Computed values

the second transition state in the aqueous cleavage of the B-O bond of B(OH)2-OSi(OH)3 (a cluster model of borosilicate glass) by water (helped by HF), 3 further explicit waters, etchant at 1 mol/L, associative path; at this point: B-O breaks and 3 H transfers; ωB97M-V/SMD//B3LYP-D4; B-O Wiberg bond order (bond to the leaving group): 0.53; intrinsic atomic orbital charge on the central B: 0.90 e; intrinsic atomic orbital charge on the leaving O: -0.82 e
second intermediate in the aqueous cleavage of the B-O bond of B(OH)2-OSi(OH)3 (a cluster model of borosilicate glass) by HF with H3O⁺, 3 further explicit waters, etchant at 1 mol/L, its parts already together, associative path; at this point: adduct; ωB97M-V/SMD//B3LYP-D4; B-O Wiberg bond order (bond to the leaving group): 0.83; intrinsic atomic orbital charge on the central B: 0.98 e; intrinsic atomic orbital charge on the leaving O: -0.90 e; B-F Wiberg bond order (new bond): 0.73
transition state in the aqueous cleavage of the B-O bond of [BF3-OH]⁻ by HF with H3O⁺, 3 further explicit waters, etchant at 1 mol/L, its parts already together, direct path with no adduct; at this point: B-F forms, B-O breaks and H transfer; ωB97M-V/SMD//B3LYP-D4; B-O Wiberg bond order (bond to the leaving group): 0.11; intrinsic atomic orbital charge on the central B: 1.16 e; intrinsic atomic orbital charge on the leaving O: -0.72 e; B-F Wiberg bond order (forming bond): 0.12
the second intermediate in the aqueous cleavage of the B-O bond of B(OH)2-OSi(OH)3 (a cluster model of borosilicate glass) by H3PO4, 2 further explicit waters, etchant at 1 mol/L, associative path; at this point: adduct; ωB97M-V/SMD//B3LYP-D4; B-O Wiberg bond order (bond to the leaving group): 0.59; intrinsic atomic orbital charge on the central B: 0.89 e; intrinsic atomic orbital charge on the leaving O: -0.77 e
first transition state in the aqueous cleavage of the B-O bond of [B(OH)3-OSiH3]⁻ (a cluster model of borosilicate glass) by H3PO4, 3 further explicit waters, etchant at 1 mol/L, dissociative path; at this point: B-O breaks; ωB97M-V/SMD//B3LYP-D4; B-O Wiberg bond order (bond to the leaving group): 0.37; intrinsic atomic orbital charge on the central B: 0.89 e; intrinsic atomic orbital charge on the leaving O: -0.81 e
the second transition state in the aqueous cleavage of the B-O bond of B(OH)2-OSi(OH)3 (a cluster model of borosilicate glass) by H2O2 (keeping its O-O bond), 3 further explicit waters, etchant at 1 mol/L, associative path; at this point: H transfer; ωB97M-V/SMD//B3LYP-D4; B-O Wiberg bond order (bond to the leaving group): 0.62; intrinsic atomic orbital charge on the central B: 0.89 e; intrinsic atomic orbital charge on the leaving O: -0.82 e
first transition state in the aqueous cleavage of the B-O bond of B(OH)2-OSi(OH)3 (a cluster model of borosilicate glass) by H2PO4⁻, 3 further explicit waters, etchant at 1 mol/L, associative path; at this point: B-O forms; ωB97M-V/SMD//B3LYP-D4; B-O Wiberg bond order (bond to the leaving group): 0.89; intrinsic atomic orbital charge on the central B: 0.90 e; intrinsic atomic orbital charge on the leaving O: -0.89 e; B-O Wiberg bond order (forming bond): 0.29
the intermediate in the aqueous cleavage of the B-O bond of B(OH)2-OSi(OH)3 (a cluster model of borosilicate glass) by OH⁻, 3 further explicit waters, etchant at 1 mol/L, associative path; at this point: adduct; ωB97M-V/SMD//B3LYP-D4; B-O Wiberg bond order (bond to the leaving group): 0.77; intrinsic atomic orbital charge on the central B: 0.88 e; intrinsic atomic orbital charge on the leaving O: -0.93 e